When Sc6Ru5Au [Immm, No. 71] is calculated with r²SCAN, the bulk modulus is 147 GPa.